Simulation summary

Sr3VO5 (space group P4212) was studied in HSE06, where its calculated band gap equals 2.56 eV.